Simulation summary

β-SiC, carbon on the silicon site paired with silicon-site aluminum, most favourable atomic arrangement for each defect charge
functional: DFT-HSE06
remark: not checked against measurements
Fermi level above E_V at which the stable charge state changes between +1 and 0, for a hydrostatic volume change of +1.5%: 0.080 eV
thermodynamic transition level (+1/0) relative to the valence band maximum, uniaxial stress along [110] giving +1% strain, energetically preferred orientation: 0.023 eV